Computed values

[ωB97M-V//ωB97X-D3(BJ)] gas-phase dissociative ionization e⁻ + CoCp(CO)(N2) → CoCp(N2) + CO⁺ + 2 e⁻ (remark: not checked against measurements; a ground state's spin is unsure): thermodynamic threshold (T = 0 K) = 15.15 eV